crystal & space group & system & method & remark & result \\
\hline
FrYS2 & R-3m & - & HISS & - & polycrystalline shear modulus in the Voigt-Reuss-Hill approximation 28.10 GPa; isotropic Young's modulus in the Voigt–Reuss–Hill (VRH) scheme 70.19 GPa; elastic stiffness constant C$_{11}$ 87.15 GPa; elastic stiffness constant C$_{12}$ 24.67 GPa; elastic stiffness constant C$_{13}$ 25.36 GPa; elastic stiffness constant C$_{33}$ 94.53 GPa \\
IrFeB & Fdd2, orthorhombic & (100) surface plane, thickness t = 8.4 Å & GGA-PBEsol & - & calculated bandgap energy 0.00 eV \\
GaCrSe$_3$ & P$\bar{1}$, triclinic & Ge$_{\mathrm{Ga}}$ center, 1 in every 6 substituted & LDA & - & net spin magnetic moment per cell 17.01 μB; maximum local spin moment 3.309 μB \\
CaLaInSn & F-43m & neutral Ca-on-Sn antisite, 32-atom cell & LDA & - & density of states within about 0.4 eV of the Fermi energy 0.715 states/eV per atom \\
YPtPdIn & F-43m & (110) surface, 9.5 Å film & TM & doubtful: it includes the strain energy of another functional's geometry & surface energy per unit area 1.32 J m-2 \\
AlMgIr$_2$ & P4/mmm, tetragonal & - & LDA & - & V/N 13.5 Å3/atom \\
Ti2Rh & I4/mmm & (001) surface, 19.4 Å film & optB86b-vdW & - & E$_{vac}$ − E$_F$ 4.25 eV \\
GaAuZr & F$\bar{4}$3m, cubic & - & DD-r²SCANH & - & calculated bandgap energy 1.00 eV \\
Mn2Ga & I4/mmm & - & GGA-PBEsol & - & density of states within about 0.4 eV of the Fermi energy 0.904 states/eV per atom \\
GeAs$_2$Te$_4$ & R$\bar{3}$m, rhombohedral & 2D sheet, 2 monolayers & r²SCAN+rVV10 & - & CBM depth below vacuum 4.32 eV \\
HfSSe & P$\bar{1}$, triclinic & Cl$_{\mathrm{S}}$ center, 1 in every 12 substituted & LDA & - & calculated widest band gap in the vicinity of the Fermi level 0.716 eV; calculated energy separation between the highest filled and lowest empty states 0.000 eV \\
ScZrBi & P4/nmm & (100) surface, 10.6 Å film & SCAN+rVV10 & - & density of states within about 0.2 eV of the Fermi energy 1.044 states/eV per atom \\